DFT results

DFT (PBEsol) predicts that monoclinic AlInS2 (C2) has a mean Al–neighbor distance (4 nearest neighbors) of 2.265 Å.